Computed values

Crystal	Space group	System	Functional	Nearest-neighbour Ca–S distance, charge state 0 [Å]	Magnitude of the Ca displacement from its lattice site for defect charge 0 [Å]	Nearest-neighbour Ca–S distance, charge state -1 [Å]	Magnitude of the Ca displacement from its lattice site for defect charge -1 [Å]
molybdenite (MoS<sub>2</sub>)	P6<sub>3</sub>/mmc	Ca<sub>Mo</sub>	HSE06	2.58	0.00	2.58	0.02